[N12-SX] ordered Mg0.25Hg0.75Te (P-4m2): calculated smallest direct gap = 0.558 eV
[vdW-DF3-opt2] potassium nitrite (KNO2) (Amm2): calculated smallest direct gap = 2.201 eV
[SCAN+rVV10] MgCu2SiSSe3 (Cm): calculated band gap = 1.5 eV
[revTPSS] TiRuRhIn (F-43m): volume = 15 Å³/atom
[HSE06 hybrid DFT] ordered SrRu2GeAs0.5P0.5 (Amm2), +2% biaxial strain in the (100) plane: volume = 19 Å³/atom
[HSE06 hybrid DFT] InGa2N3 (P3m1), +2.4% biaxial strain in the (0001) plane, other dimensions held: calculated band gap = 1.4 eV
[PET-OMat-S (machine-learned potential)] L12 TaRh3 (Pm-3m), +4.5% shear strain between [110] and [001]: lowest optical phonon at the zone centre (negative if imaginary) = 103.6 cm⁻¹
[MACE-MPA-0 (machine-learned potential)] GdSnN (P4/nmm) (remark: without LO-TO splitting): top optical phonon = 480 cm-1